| formula | symmetry | case | method | remark | result |
|---|---|---|---|---|---|
| Li2Ba2SbBi | P-6m2 | (11-20) slab, d_slab = 9.8 Å | r2SCAN | - | valence band maximum below the vacuum level 3.2 eV |
| Mg2In5Bi | Pbam | (100) slab, d_slab = 10.2 Å | HSE06 | doubtful: it includes the strain energy of another functional's geometry | surface energy σ 0.4 J/m2 |
| Zn2OS | I-42d | (110) slab, d_slab = 7.0 Å | PBEsol | - | valence band maximum below the vacuum level 6.0 eV |
| KScSe2 | R3m | (11-20) surface, 5.9 Å film | HSE06 | - | mean nearest-neighbor separation 2.740 angstrom; geometric slab thickness excluding atomic radii 4.930 angstrom; shortest interatomic distance 2.525 angstrom |
| CsRb2Ag3Bi2 | R-3m | - | PBEsol+D3(BJ) | doubtful: it includes the strain energy of another functional's geometry | ΔEf -0.2 eV/atom |
| Zr3Cr8Al | P3m1 | neutral Al-on-Cr antisite (site 1 of 4), 36-atom cell, from the pure elements | r2SCAN | - | E_form -0.9 eV |
| Cu5Si2S7 | P1 | Ag substituting for Cu (site 3 of 3), 1 in 10 | r2SCAN | - | a 5.315 angstrom; b 6.391 angstrom; c-axis length 8.163 angstrom; mean dopant–neighbour distance over the 4 closest atoms 2.482 angstrom; ΔV_atom/V_atom 2.191 % |
| Al2PAs | Pmn2_1 | (100) slab, d_slab = 3.9 Å | PBEsol+D3(BJ) | - | valence band maximum below the vacuum level 5.7 eV |
| Hf3RhCo2 | Cmmm | (100) surface, 6.7 Å film | optPBE-vdW | - | density of states within about 0.2 eV of the Fermi energy 0.676 states/eV per atom |
| Ta4Mo3 | R-3m | (0001) slab, d_slab = 19.6 Å | r2SCAN-L | - | density of states within about 0.2 eV of the Fermi energy 0.820 states/eV per atom |
| tin disulfide (SnS2) | R-3m | Hf incorporated on the Sn sublattice (site 2 of 2), substituted fraction x = 1/12 | r2SCAN+D3(BJ) | - | energy of substitution -3.3 eV |
| Nb2WMo3 | Cmmm | (010) slab, d_slab = 20.2 Å | PBEsol | doubtful | density of states within about 0.2 eV of the Fermi energy 0.600 states/eV per atom |
| VNiPd6 | P4/mmm | - | HSE06 | - | calculated band gap Eg 0.0 eV |
| ruthenium(IV) oxide (RuO2) | P4_2/mnm | Ag incorporated on the Ru sublattice, substituted fraction x = 1/8 | r2SCAN | - | density of states within about 0.4 eV of the Fermi energy 0.520 states/eV per atom |
| Ti3C2N | C2/m | - | PBEsol | - | density of states within about 0.4 eV of the Fermi energy 0.261 states/eV per atom |
| Ba2IrO6 | Fm-3m | (110) surface, 5.7 Å film | HSE06 | doubtful: it includes the strain energy of another functional's geometry | surface energy σ 0.3 J/m2 |
| scheelite-type hafnium germanate | - | As incorporated on the Ge sublattice, 25% As doping | AM05 | - | total magnetization of the cell 0.999 μ_B; maximum local spin moment 0.258 μ_B |
| Sn5Te6 | C2/m | I incorporated on the Te sublattice (site 1 of 2), substituted fraction x = 1/18 | MS-PBEl | doubtful: it includes the strain energy of another functional's geometry | energy of substitution -0.3 eV |
| Cd3Zn4Se7 | R3 | Hg incorporated on the Cd sublattice, substituted fraction x = 1/6 | SevenNet-l3i5 (machine-learned potential) | - | energy of substitution 0.9 eV |
| D024 TiPt3 | P6_3/mmc | Sr incorporated on the Ti sublattice (site 2 of 2), substituted fraction x = 1/12 | r2SCAN | - | a 5.584 angstrom; c-axis length 9.072 angstrom; mean dopant–neighbour distance over the 12 closest atoms 2.909 angstrom; ΔV_atom/V_atom 1.575 % |
| In3Sb2 | P-3m1 | (10-10) slab, d_slab = 17.0 Å | PBEsol | - | surface energy σ 0.5 J/m2 |
| B20 ruthenium monosilicide | - | Cr incorporated on the Ru sublattice, substituted fraction x = 1/16 | LDA | - | energy of substitution 0.8 eV |
| NiAuSn6 | C2/m | - | HSE06 | doubtful: it includes the strain energy of another functional's geometry | ΔEf 0.0 eV/atom |
| Hf2SnS2Se4 | P3m1 | As incorporated on the Se sublattice (site 2 of 4), substituted fraction x = 1/16 | SCAN+rVV10 | doubtful: the cell isn't fully relaxed | total magnetization of the cell 0.556 μ_B; maximum local spin moment 0.124 μ_B |